## polar orthorhombic HfO2 (Pca21), (V_O + Ti_Hf) complex, charge -2, spin 1, on the O site with 4 Hf at a mean 2.18 Å, about C1 symmetry, nucleus: Hf with 6 O at 2.06 to 2.22 Å, 3.21 Å from the atom with the most spin
PBEsol on HSE06 geometries results
remark: hardly checked against measurements for such a metal; the electron may be partly the host's own; the isotropic part lacks core polarization
isotropic ¹⁷⁷Hf hyperfine coupling a: -5.09 MHz
axial ¹⁷⁷Hf hyperfine coupling b (A∥ = a + 2b): 0.55 MHz